Crystal; Symmetry; Case; Theory; Remark; Result; experimental value
C3Si; Pmma; biaxial ε_∥ = +4.5%, (001) plane; HSE06; -; "calculated min. direct gap 1.655 eV; strain energy 60.12 meV/atom; average in-plane stress (σ_xx + σ_yy)/2 (tensile > 0) 25.31 GPa"; -
Ru3Al2Si; Cmmm; +1.5% biaxial strain in the (100) plane; PBEsol; -; average volume per atom 13 Å³/atom; -
Ni2Fe7; P-31m; -; HSE06; -; "N(E) within ~0.2 eV of E_F 0.330 states/eV per atom; spin polarization P close to the Fermi level -31.40 %; highest spin magnetic moment among all atomic sites 3.227 μ_B"; -
ordered Ba0.5Ca1.5Au3Cu; R3m; -; r2SCAN+rVV10; -; average volume per atom 21 Å³/atom; -
MnNa2F6; P-31m; opposite spins on successive (11-20) layers; LDA; -; calculated band gap E_g 2.3 eV; -
SiI3At; Pmn21; at 6 GPa; r2SCAN+D3(BJ); -; average volume per atom 33 Å³/atom; -
BaSrMgS2I2; Cmmm; -; PBEsol; doubtful; harmonic average of the effective mass of holes over crystal directions 0.803 m_e; -
CoYC; P4_2/mmc; -; r2SCAN+rVV10; -; formation energy -0.4 eV atom⁻¹; -
La3Te4; I-43d; -; r2SCAN; -; "lattice parameter a 9.716 angstrom; D_calc 6.715 g/cm3; avg. NN distance r_NN 3.276 angstrom; minimum distance from Te to its nearest neighbors 3.276 angstrom; longest center-to-vertex distance in the Te coordination polyhedron 3.700 angstrom"; a = 9.634 Å (Th3P4 type)
indium trihydride; R-3c; under 10 GPa; r2SCAN; -; "lattice parameter a 4.477 angstrom; lattice parameter c 12.66 angstrom; D_calc 5.342 g/cm3; avg. NN distance r_NN 1.884 angstrom; mean In-site bond distance (CN = 6) 1.884 angstrom"; -
Ag6Ir; I4/mmm; -; PBEsol; -; "D_calc 12.32 g/cm3; avg. NN distance r_NN 2.786 angstrom; lattice parameter a 2.786 angstrom; lattice parameter c 29.15 angstrom; mean Ir-site bond distance (CN = 12) 2.810 angstrom"; -
Mn5Ge3; I4/mcm; -; PBEsol; doubtful: the reference from which the result counts may be unsound; formation energy -0.1 eV atom⁻¹; -
Sn3VTi4; I4/mmm; -; PBEsol; -; average volume per atom 18 Å³/atom; -
NiCdC2O6; R-3; -; PBEsol; -; formation energy -1.3 eV atom⁻¹; -
Al3Cu2Pt; P-3m1; -; PET-OMat-S (machine-learned potential); -; formation energy -0.5 eV atom⁻¹; -
TaTi3C2V2; Pmm2; -; PBEsol; -; calculated band gap E_g 0.0 eV; -